Within ωB97X-D3(BJ), the product complex of the gas-phase ligand exchange Cu(acac)2 + SiH2Cl2 → CuH(acac) + SiHCl2OC(CH3)(CHC(CH3)(O)) (doublet; acac: acetylacetonate) is found to have a Si-O bond distance (bond that forms during the reaction) of 1.77 Å and a MBO(Si–O) for the bond formed during the reaction of 1.64.

Within ωB97X-D3(BJ), an intermediate of the gas-phase ligand exchange Ir(acac)(CO)2 + SiH2Cl2 → IrH(CO)2 + SiHCl2OC(CH3)(CHC(CH3)(O)) (singlet, whose only reacting bonds are the old Ir-O and the new Ir-H, off the path; acac: acetylacetonate) is found to have a Si-O bond distance (bond that forms during the reaction) of 3.04 Å and a MBO(Si–O) for the bond formed during the reaction of 0.05.

the second transition state of H$_3$PO$_4$-aided water attack on the SiO$_2$ model cluster Si(OH)F$_2$-OSiH$_3$ in aqueous solution (Si–O cleavage pathway) (3 further explicit waters, etchant at 1 mol/L, associative path; at this point: H transfer) was studied in B3LYP-D4/C-PCM, where its Si–O_LG distance (LG: leaving group) equals 1.655 Å and its modulus of the imaginary frequency ω$_i$ equals 368 cm^-1.

Within B3LYP-D4/C-PCM, the first transition state in the aqueous cleavage of the Si-O bond of SiF3-OPO(OH)2 (a cluster model of phosphosilicate glass) by acid hydrolysis with H3O⁺ (3 further explicit waters, etchant at 1 mol/L, associative path; at this point: Si-O forms) is found to have a Si–O_LG distance (LG: leaving group) of 1.628 Å, a modulus of the imaginary frequency ω$_i$ of 106 cm^-1, a length of the partially formed Si-O bond of 2.211 Å and a bond angle between the attacking and departing groups of 80 °.

Within B3LYP-D4/C-PCM, the intermediate in the aqueous cleavage of the Si-O bond of SiH-O at a corner of the cage Si4O6, whose other corners bear H (a cluster model of hydrogen silsesquioxane) by F⁻ (3 further explicit waters, etchant at 1 mol/L, associative path; at this point: adduct) is found to have a Si–O_LG distance (LG: leaving group) of 1.872 Å, a Si–F distance to the incoming group of 1.707 Å and an angle between the newly formed bond and the leaving-group bond of 174 °.

Within B3LYP-D4/C-PCM, the second transition state in the aqueous cleavage of the Si-O bond of SiF-O at a corner of the cube Si8O12, whose other corners bear H (a cluster model of SiO2) by H3PO4 (3 further explicit waters, etchant at 1 mol/L, associative path; at this point: Si-O breaks and H transfer) is found to have a Si–O_LG distance (LG: leaving group) of 1.953 Å and a modulus of the imaginary frequency ω$_i$ of 222 cm^-1.

the first transition state in the aqueous cleavage of the Si-O bond of Si(OSi(OH)3)2F-OSi(OH)3 (a cluster model of SiO2) by HF2⁻ (3 further explicit waters, etchant at 1 mol/L, associative path; at this point: Si-F forms and H transfer) was studied in B3LYP-D4/C-PCM, where its Si–O_LG distance (LG: leaving group) equals 1.671 Å, its modulus of the imaginary frequency ω$_i$ equals 229 cm^-1, its length of the partially formed Si-F bond equals 2.203 Å and its bond angle between the attacking and departing groups equals 174 °.

Within B3LYP-D4/C-PCM, the solute Si(C$_2$H$_5$)(OH)$_2$-OSiH$_3$ in liquid H2O (before any attack on the bond shown by the dash) is found to have a Si–O_LG distance (LG: leaving group) of 1.635 Å.

the second intermediate in the aqueous cleavage of the Si-O bond of Si(OH)2F-OSiH3 (a cluster model of SiO2) by water (helped by HF) (3 further explicit waters, etchant at 1 mol/L, associative path; at this point: adduct) was studied in B3LYP-D4/C-PCM, where its Si–O_LG distance (LG: leaving group) equals 1.861 Å.

Within B3LYP-D4/C-PCM, the fourth transition state in the aqueous cleavage of the Si-O bond of Si(OSiH3)F2-OSiH3 (a cluster model of SiO2) by acid hydrolysis with H3O⁺ (3 further explicit waters, etchant at 1 mol/L, associative path; at this point: Si-O breaks) is found to have a Si–O_LG distance (LG: leaving group) of 2.258 Å and a modulus of the imaginary frequency ω$_i$ of 152 cm^-1.

the second transition state in the aqueous cleavage of the Si-O bond of Si(C3H7)(OH)2-OSiH3 (a cluster model of a low-k film or a silane's monolayer) by HF with H3O⁺ (3 further explicit waters, etchant at 1 mol/L, its parts already together, associative path; at this point: 2 H transfers) was studied in B3LYP-D4/C-PCM, where its Si–O_LG distance (LG: leaving group) equals 1.871 Å and its modulus of the imaginary frequency ω$_i$ equals 554 cm^-1.

Within ωB97X-D3(BJ), the product complex of the gas-phase silylation Ru(acac)2(CO)2 + Si2H6 → Ru(SiH3)(acac)(CO)2 + SiH3OC(CH3)(CHC(CH3)(O)) (singlet; acac: acetylacetonate) is found to have a Si-O bond distance (bond that forms during the reaction) of 1.70 Å and a MBO(Si–O) for the bond formed during the reaction of 0.97.

the first intermediate in the aqueous cleavage of the Si-O bond of Si(OH)3-OSi(OH)3 (a cluster model of SiO2) by HF with H3O⁺ (3 further explicit waters, etchant at 1 mol/L, its parts already together, associative path; at this point: adduct) was studied in B3LYP-D4/C-PCM, where its Si–O_LG distance (LG: leaving group) equals 1.649 Å, its Si–F distance to the incoming group equals 1.689 Å and its angle between the newly formed bond and the leaving-group bond equals 95 °.

the first transition state in the aqueous cleavage of the Si-O bond of Si(OSiH3)(OH)2-OSiH3 (a cluster model of SiO2) by acid hydrolysis with H3O⁺ (3 further explicit waters, etchant at 1 mol/L, associative path; at this point: Si-O forms) was studied in B3LYP-D4/C-PCM, where its Si–O_LG distance (LG: leaving group) equals 1.665 Å, its modulus of the imaginary frequency ω$_i$ equals 114 cm^-1, its length of the partially formed Si-O bond equals 2.265 Å and its bond angle between the attacking and departing groups equals 178 °.

Within B3LYP-D4/C-PCM, the second transition state in the aqueous cleavage of the Si-O bond of Si(NH2)3-OSiH3 (a cluster model of silicon oxynitride) by OH⁻ (3 further explicit waters, etchant at 1 mol/L, associative path; at this point: Si-O breaks) is found to have a Si–O_LG distance (LG: leaving group) of 2.501 Å and a modulus of the imaginary frequency ω$_i$ of 108 cm^-1.

the gas-phase reaction Si(CH3)3(OCH3) + B(OH)(OSiH3)2 → Si(CH3)3(OB(OSiH3)2) + CH3OH (second reactant: a molecular model of boron's hydroxyl; surface modeled: silica) was studied in ωB97X-D3(BJ), where its reacting Si-O bond length in reactant 1 equals 1.66 Å, its Mayer bond order in reactant 1 of the Si–O bond involved in the reaction equals 1.12, its q(Si) (Hirshfeld, reactant 1) equals 0.43 e, its reacting H-O bond distance in reactant 2 equals 0.96 Å and its BO_Mayer(H–O) of the reacting bond in reactant 2 equals 0.91.

Within B3LYP-D4/C-PCM, the intermediate in the aqueous cleavage of the Si-O bond of SiF2-O in the ring SiF2O(SiH2O) (a cluster model of strained SiO2) by OH⁻ (3 further explicit waters, etchant at 1 mol/L, associative path; at this point: adduct) is found to have a Si–O_LG distance (LG: leaving group) of 1.703 Å.

Within B3LYP-D4/C-PCM, the fourth intermediate in the aqueous cleavage of the Si-O bond of SiF3-OPO(OH)2 (a cluster model of phosphosilicate glass) by HF2⁻ (3 further explicit waters, etchant at 1 mol/L, associative path; at this point: adduct) is found to have a Si–O_LG distance (LG: leaving group) of 1.674 Å.

Within B3LYP-D4/C-PCM, the second intermediate in the aqueous cleavage of the Si-O bond of Si(OH)F2-OSiH3 (a cluster model of SiO2) by H3PO4 with H3O⁺ (3 further explicit waters, etchant at 1 mol/L, its parts already together, associative path; at this point: adduct) is found to have a Si–O_LG distance (LG: leaving group) of 1.879 Å.

the second intermediate in the aqueous cleavage of the Si-O bond of Si(OH)F2-OSiH3 (a cluster model of SiO2) by water (helped by HF) (3 further explicit waters, etchant at 1 mol/L, associative path; at this point: adduct) was studied in B3LYP-D4/C-PCM, where its Si–O_LG distance (LG: leaving group) equals 1.694 Å.

the gas-phase reaction Si(CH3)3(OCH3) + Si(OOH)(OSiH3)3 → Si(CH3)3(OOSi(OSiH3)3) + CH3OH (second reactant: a molecular model of a hydroperoxide; surface modeled: silica) was studied in ωB97X-D3(BJ), where its reacting Si-O bond length in reactant 1 equals 1.66 Å, its Mayer bond order in reactant 1 of the Si–O bond involved in the reaction equals 1.12, its q(Si) (Hirshfeld, reactant 1) equals 0.43 e, its reacting H-O bond distance in reactant 2 equals 0.97 Å and its BO_Mayer(H–O) of the reacting bond in reactant 2 equals 0.96.

the third intermediate in the aqueous cleavage of the Si-O bond of Si(OSiH3)(OH)2-OSiH3 (a cluster model of SiO2) by NH3 (3 further explicit waters, etchant at 1 mol/L, associative path; at this point: adduct) was studied in B3LYP-D4/C-PCM, where its Si–O_LG distance (LG: leaving group) equals 2.156 Å, its Si–N distance to the incoming group equals 1.951 Å and its angle between the newly formed bond and the leaving-group bond equals 83 °.

the first transition state in the aqueous cleavage of the Si-O bond of SiF3-OAs(OH)2 (a cluster model of arsenic-doped oxide) by HF2⁻ (3 further explicit waters, etchant at 1 mol/L, associative path; at this point: Si-O forms and H transfer) was studied in B3LYP-D4/C-PCM, where its Si–O_LG distance (LG: leaving group) equals 1.584 Å, its modulus of the imaginary frequency ω$_i$ equals 45 cm^-1, its length of the partially formed Si-O bond equals 2.699 Å and its bond angle between the attacking and departing groups equals 79 °.

Within B3LYP-D4/C-PCM, the third transition state in the aqueous cleavage of the Si-O bond of Si(OH)3-OSiH3 (a cluster model of SiO2) by HF with H3PO4 (3 further explicit waters, etchant at 1 mol/L, its parts already together, associative path; at this point: Si-O breaks) is found to have a Si–O_LG distance (LG: leaving group) of 2.543 Å and a modulus of the imaginary frequency ω$_i$ of 76 cm^-1.